Computed values

We ran PBE on zinc-blende CdSe (F-43m) and found that its B0 is 46 GPa. In experiments on CdSe (P63mc), the bulk modulus is 53.2 GPa (ultrasonics).